Simulation summary

Calculations on TiSnPtS6 in P3m1 (+1.8% shear strain between [1-100] and [11-20]) with PET-MAD-S 1.6+D3(BJ) (machine-learned potential) yield an E$_{strained}$ − E$_{unstrained}$ of 1.000 meV atom⁻¹ and a shearing stress (τ) of 0.928 GPa. With SCAN+rVV10, we obtain for InGaAl2N4 in R3m (-1.2% biaxial strain in the (0001) plane) an E$_{strained}$ − E$_{unstrained}$ of 4.657 meV atom⁻¹ and a direction-averaged in-plane stress σ$_{ip}$ (positive for tension) of -5.069 GPa. Calculations on wurtzite BN (+2.4% [11$\bar{2}$0] uniaxial strain, lateral dimensions fixed) with PET-MAD-S 1.6 (machine-learned potential) yield an E$_{strained}$ − E$_{unstrained}$ of 9.244 meV atom⁻¹ and an axial stress under uniaxial loading (tensile positive) of 20.28 GPa. With PBEsol, we obtain for Sc$_3$In$_3$Ga$_2$N$_8$ in P2/m ((010) biaxial strain, ε = +1.2%) an E$_{strained}$ − E$_{unstrained}$ of 3.971 meV atom⁻¹ and a direction-averaged in-plane stress σ$_{ip}$ (positive for tension) of 4.623 GPa. Calculations on GaAlB2N4 in R3m (-1% biaxial strain in the (0001) plane) with PBEsol yield an E$_{strained}$ − E$_{unstrained}$ of 3.228 meV atom⁻¹ and a direction-averaged in-plane stress σ$_{ip}$ (positive for tension) of -5.782 GPa. With PET-OMAD-S (machine-learned potential), we obtain for Ge$_2$Si$_3$C$_3$ in P3m1 ([11$\bar{2}$0]–[1$\bar{1}$00] shear strain: +4.5%) an E$_{strained}$ − E$_{unstrained}$ of 6.623 meV atom⁻¹ and a shearing stress (τ) of 3.920 GPa. Calculations on MgWRh2 in P4/mmm (+3% biaxial strain in the (100) plane) with PET-OMAD-S (machine-learned potential) yield an E$_{strained}$ − E$_{unstrained}$ of 26.14 meV atom⁻¹ and a direction-averaged in-plane stress σ$_{ip}$ (positive for tension) of 9.085 GPa. With LDA, we obtain for HP-Bi$_2$O$_3$ ((10$\bar{1}$0) biaxial strain, ε = -0.8%) an E$_{strained}$ − E$_{unstrained}$ of 0.744 meV atom⁻¹ and a direction-averaged in-plane stress σ$_{ip}$ (positive for tension) of -1.065 GPa. With PBEsol, we obtain for HgTl2PbBr4 in C2/m (-2.25% biaxial strain in the (010) plane, other dimensions held) an E$_{strained}$ − E$_{unstrained}$ of 4.831 meV atom⁻¹ and a direction-averaged in-plane stress σ$_{ip}$ (positive for tension) of -1.130 GPa. With PET-OMat-S (machine-learned potential), we obtain for ordered Ga$_{0.5}$Al$_{0.5}$P in P$\bar{4}$m2 (+3% [100] uniaxial strain, lateral dimensions fixed) an E$_{strained}$ − E$_{unstrained}$ of 8.392 meV atom⁻¹ and an axial stress under uniaxial loading (tensile positive) of 4.195 GPa. With SevenNet-l3i5 (machine-learned potential), we obtain for AuAsO$_2$ in P2$_1$/m ((001) biaxial strain, ε$_∥$ = +1.6%, ε$_⊥$ = 0) (remark: doubtful: it relaxed to a cell whose proportions differ from the given one's by over 8%) an E$_{strained}$ − E$_{unstrained}$ of 2.081 meV atom⁻¹ and a direction-averaged in-plane stress σ$_{ip}$ (positive for tension) of 1.196 GPa. With PET-OMAD-S+D3(BJ) (machine-learned potential), we obtain for BaBi$_2$O$_4$ in C2/m ((100) biaxial strain, ε = +1.2%) an E$_{strained}$ − E$_{unstrained}$ of 1.407 meV atom⁻¹ and a direction-averaged in-plane stress σ$_{ip}$ (positive for tension) of 0.993 GPa. Calculations on InAl$_3$P$_2$As$_2$ in Amm2 (+3.6% uniaxial deformation along [100]) with PET-OMat-S (machine-learned potential) yield an E$_{strained}$ − E$_{unstrained}$ of 8.945 meV atom⁻¹ and an axial stress under uniaxial loading (tensile positive) of 3.363 GPa. Calculations on zinc blende AlP (+2% [110] uniaxial strain, lateral dimensions fixed) with GFN1-xTB (tight binding) yield an E$_{strained}$ − E$_{unstrained}$ of 3.077 meV atom⁻¹ and an axial stress under uniaxial loading (tensile positive) of 2.274 GPa. With r²SCAN, we obtain for CaHOF in R3m (+1.6% biaxial strain in the (0001) plane, other dimensions held) an E$_{strained}$ − E$_{unstrained}$ of 3.029 meV atom⁻¹ and a direction-averaged in-plane stress σ$_{ip}$ (positive for tension) of 2.150 GPa. With PET-OMAD-S (machine-learned potential), we obtain for ordered InP$_{0.25}$Sb$_{0.75}$ in R3m ((0001) biaxial strain, ε$_∥$ = -4.5%, ε$_⊥$ = 0) an E$_{strained}$ − E$_{unstrained}$ of 47.37 meV atom⁻¹ and a direction-averaged in-plane stress σ$_{ip}$ (positive for tension) of -5.771 GPa.